amorphous Ga-Zn oxide (Ga:Zn = 1:1), O atom (neighbours Ga at 1.83 Å (which has 4 O), Zn at 1.93 Å (4 O), Ga at 2.04 Å (5 O)), defect-free, quenched sample 7, 1 eV broadening, energy scale calibrated to ZnO's measured peak | r²SCAN with half a core hole (remark: not checked against measurements; a learned potential made the glass) | peak cross-section of the O K-edge absorption (1st of 3 peaks) 1.06 Mb | peak cross-section of the O K-edge absorption (2nd of 3 peaks) 1.11 Mb | peak cross-section of the O K-edge absorption (3rd of 3 peaks) 0.79 Mb